First-principles data

| crystal | space group | system | functional | D(E) averaged from about 0.2 eV below to about 0.2 eV above EF [states/eV per atom] |
|---|---|---|---|---|
| MoB3 | R-3m | +0.8% biaxial strain in the (0001) plane | LDA (VWN) | 0.118 |